Computed values

GaAlP2 in R3m, Si on Al's site by r²SCAN with HSE06 band edges → (0/1+) thermodynamic transition level above the valence band edge 2.21 eV, donor ionization energy (0/1+) 0.05 eV
Na2CaP2S6·8H2O in C2/c, H vacancy, site 8f at 0.14 0.5 0.8 by r²SCAN+rVV10 with HSE06 band edges → (1-/1+) thermodynamic transition level above the valence band edge 1.50 eV, (1-/1+) thermodynamic transition level below the conduction band edge 2.97 eV
Dy2O3 in Ia-3, interstitial Ru by r²SCAN with HSE06 band edges (remark: further charges may be stable; 4f levels left out) → (0/1+) thermodynamic transition level above the valence band edge 4.32 eV, donor ionization energy (0/1+) 1.16 eV, acceptor ionization energy (1-/0) 4.58 eV, (1-/0) thermodynamic transition level below the conduction band edge 0.91 eV, (2-/1-) thermodynamic transition level above the valence band edge 4.59 eV, (2-/1-) thermodynamic transition level below the conduction band edge 0.90 eV
bixbyite indium sesquioxide, Hᵢ by HSE06 → (0/1+) thermodynamic transition level above the valence band edge 2.57 eV, donor ionization energy (0/1+) 0.03 eV
Rb₂Te₃ in Pnma, F(Te), Wyckoff position 4c at (0.24, 0.25, 0.78) by HSE06 → (0/1+) thermodynamic transition level above the valence band edge 0.50 eV, donor ionization energy (0/1+) 0.88 eV, acceptor ionization energy (1-/0) 0.65 eV, (1-/0) thermodynamic transition level below the conduction band edge 0.73 eV
Sn₂O(CN₂) (tin(II) oxide carbodiimide) in Pccn, V(Sn) by HSE06 → acceptor ionization energy (1-/0) 0.01 eV, (1-/0) thermodynamic transition level below the conduction band edge 1.98 eV, (2-/1-) thermodynamic transition level above the valence band edge 0.05 eV, (2-/1-) thermodynamic transition level below the conduction band edge 1.95 eV
spinel Y2MgS4 in Fd-3m, interstitial Y by r²SCAN with HSE06 band edges (remark: further charges may be stable) → (2+/3+) thermodynamic transition level above the valence band edge 2.13 eV, (2+/3+) thermodynamic transition level below the conduction band edge 0.65 eV, (1+/2+) thermodynamic transition level above the valence band edge 2.47 eV, (1+/2+) thermodynamic transition level below the conduction band edge 0.31 eV
sinnerite (Cu₆As₄S₉), Hᵢ by DD-RSH-CAM → (1-/1+) thermodynamic transition level above the valence band edge 0.52 eV, (1-/1+) thermodynamic transition level below the conduction band edge 0.76 eV